## NbAu2 (10-10) surface (space group P6/mmm), 16.0 Å thick film
LDA results
WF: 5.63 eV

## GaAl4N2As3 (11-20) surface (space group R3m), 7.3 Å thick film
r2SCAN+rVV10+SOC results
remark: doubtful: the cells may differ in a second way, such as a distortion that only some of them made, so their differences needn't come from the stated change
VBM depth below vacuum: 5.28 eV